We ran MACE-MPA-0 (machine-learned potential) on ZrNiGe2 (Pmn21) (+2% biaxial strain in the (010) plane, other dimensions held) and found that its strain energy per atom is 8.710 meV per atom and its mean biaxial stress (tension positive) is 3.940 GPa.

We ran SevenNet-l3i5+D3(BJ) (machine-learned potential) on ScIn2GaO6 (R3, no. 146) (ε_[1-100] = +1%, uniaxial) and found that its strain energy per atom is 0.684 meV per atom and its σ (uniaxial, tension positive) is 1.857 GPa.

When α-rhodium(III) oxide (ε_biax = +1.5% in the (10-10) plane, all other strains zero) is calculated with DFT (PBEsol) (remark: doubtful), the strain energy per atom is 7.293 meV per atom.

When Fe3PtNi8 (Pmmm, no. 47) ((100)-plane biaxial strain: +3%) is calculated with PET-OMat-S (machine-learned potential), the strain energy per atom is 13.79 meV per atom and the mean biaxial stress (tension positive) is 5.993 GPa.

We ran PET-OMat-S (machine-learned potential) on calcite-type gallium borate ((0001)-plane biaxial strain: +3%) and found that its strain energy per atom is 23.41 meV per atom and its mean biaxial stress (tension positive) is 12.96 GPa.

When Al3As2Sb (Imm2, no. 44) ((001)-plane biaxial strain: -2%) is calculated with DFT (PBEsol), the strain energy per atom is 6.352 meV per atom and the mean biaxial stress (tension positive) is -2.062 GPa.

We ran PET-OMat-S (machine-learned potential) on ordered Cd0.6Zn0.4S (R3m, no. 160) (ε_[11-20] = -2%, uniaxial) and found that its strain energy per atom is 1.804 meV per atom and its σ (uniaxial, tension positive) is -1.221 GPa.

When HfMoN2 (P-3m1) (-1.6% biaxial strain in the (10-10) plane) is calculated with DFT (PBE), the strain energy per atom is 11.48 meV per atom and the mean biaxial stress (tension positive) is -10.54 GPa.

When TaNbCN (P4/mmm) (+2.4% biaxial strain in the (001) plane, other dimensions held) is calculated with MACE-MPA-0 (machine-learned potential), the strain energy per atom is 32.01 meV per atom and the mean biaxial stress (tension positive) is 17.77 GPa.

When L10 AuCu ((001)-plane biaxial strain: -1%) is calculated with PET-OMat-S (machine-learned potential), the strain energy per atom is 0.445 meV per atom and the mean biaxial stress (tension positive) is -0.513 GPa.

We ran MACE-MPA-0 (machine-learned potential) on manganese selenide (R-3m, no. 166) ((0001)-plane biaxial strain: +2%) and found that its strain energy per atom is 4.850 meV per atom and its mean biaxial stress (tension positive) is 1.929 GPa.

When BaCd2CSe (P3m1) (+2% biaxial strain in the (0001) plane) is calculated with DFT-LDA, the strain energy per atom is 6.092 meV per atom and the mean biaxial stress (tension positive) is 2.105 GPa.

When MoRe6Co (P-6m2, no. 187) ((11-20)-plane biaxial strain: +3%) is calculated with DFT (PBEsol), the strain energy per atom is 44.64 meV per atom and the mean biaxial stress (tension positive) is 16.14 GPa.

We ran DFT (PBE) on Ba2LaNbO6 (C2/m, no. 12) (uniaxial [001] strain of +3%, laterally clamped) and found that its strain energy per atom is 8.911 meV per atom and its σ (uniaxial, tension positive) is 5.745 GPa.

When barium monogermanide (Cmcm, no. 63) (ε_[001] = +2%, uniaxial) is calculated with DFT (PBE) (remark: doubtful: it includes the strain energy of another functional's geometry), the strain energy per atom is -2.972 meV per atom.

We ran MACE-MPA-0 (machine-learned potential) on klockmannite copper(II) selenide (ε_biax = +1.5% in the (0001) plane, all other strains zero) and found that its strain energy per atom is 4.864 meV per atom and its mean biaxial stress (tension positive) is 2.432 GPa.

When NaZnF3 (Pnma) (+1.5% biaxial strain in the (001) plane) is calculated with CHGNet 0.3.0 (machine-learned potential), the strain energy per atom is 1.923 meV per atom and the mean biaxial stress (tension positive) is 1.635 GPa.

We ran PET-OMAD-S (machine-learned potential) on Nb3NiZn (I4mm, no. 107) (ε_[100] = +1.6%, uniaxial) and found that its strain energy per atom is 0.884 meV per atom and its σ (uniaxial, tension positive) is 1.115 GPa.

We ran DFT (PBE) on Li2TaNbO6 (R3) (+2.4% biaxial strain in the (0001) plane) and found that its strain energy per atom is 11.66 meV per atom and its mean biaxial stress (tension positive) is 6.902 GPa.

When niobium oxide diiodide (C2, no. 5) (ε_[001] = -3%, uniaxial) is calculated with MACE-MPA-0+D3(BJ) (machine-learned potential), the strain energy per atom is 5.565 meV per atom and the σ (uniaxial, tension positive) is -2.170 GPa.

When V2RuCoSi2 (Pmn21, no. 31) (sheared by +3.6% between the [010] and [001] axes) is calculated with CHGNet 0.3.0 (machine-learned potential), the strain energy per atom is 1.384 meV per atom and the shearing stress (τ) is 0.913 GPa.

When SnSiGe2 (Pm) (+0.75% biaxial strain in the (100) plane) is calculated with SevenNet-0 (machine-learned potential), the strain energy per atom is 0.553 meV per atom and the mean biaxial stress (tension positive) is 0.464 GPa.

When an ultrathin sheet of germanium monosulfide (+1.5% in-plane biaxial strain) is calculated with MACE-MPA-0 (machine-learned potential), the strain energy per atom is 2.568 meV per atom and the mean in-plane 2D stress (positive = tensile) is 0.644 N/m.

When ordered Mg0.5Zn0.5O (R3m, no. 160) ((0001)-plane biaxial strain: +2.4%) is calculated with rigid-ion Morse (force field), the strain energy per atom is 9.654 meV per atom and the mean biaxial stress (tension positive) is 5.309 GPa.

We ran PET-OMat-S (machine-learned potential) on monoclinic HfO2 (P21/c) (+2% biaxial strain in the (001) plane) and found that its strain energy per atom is 11.31 meV per atom and its mean biaxial stress (tension positive) is 7.617 GPa.

We ran GFN1-xTB (tight binding) on ordered Ga1.5Al0.5O3 (Cm, no. 8) (ε_[010] = -2%, uniaxial) and found that its strain energy per atom is 2.554 meV per atom and its σ (uniaxial, tension positive) is -3.764 GPa.

When ordered FeS0.25Te0.75 (Pmm2, no. 25) ((100)-plane biaxial strain: -1%) is calculated with PET-OMat-S (machine-learned potential), the strain energy per atom is 1.018 meV per atom and the mean biaxial stress (tension positive) is -0.134 GPa.

We ran DFT (PBEsol) on GaB4N3P2 (R3m, no. 160) ((0001)-plane biaxial strain: +2%) and found that its strain energy per atom is 10.40 meV per atom and its mean biaxial stress (tension positive) is 8.879 GPa.

We ran DFT (PBEsol) on Ge3Si5 (Amm2) (-0.8% uniaxial strain along [010]) and found that its strain energy per atom is 0.637 meV per atom and its σ (uniaxial, tension positive) is -1.195 GPa.

We ran DFT (PBE) on ordered CdTe0.75Se0.25 (P-43m, no. 215) (ε_biax = +1% in the (111) plane, all other strains zero) and found that its strain energy per atom is 1.394 meV per atom and its mean biaxial stress (tension positive) is 0.835 GPa.

When sulfur (Pm-3m, no. 221) (uniaxial [111] strain of +1.5%, laterally clamped) is calculated with PET-OMat-S (machine-learned potential), the strain energy per atom is 1.444 meV per atom and the σ (uniaxial, tension positive) is 1.769 GPa.

When Ge4SSeTe2 (Pm) (-3% biaxial strain in the (001) plane, other dimensions held) is calculated with rev-vdW-DF2, the strain energy per atom is 15.33 meV per atom and the mean biaxial stress (tension positive) is -3.389 GPa.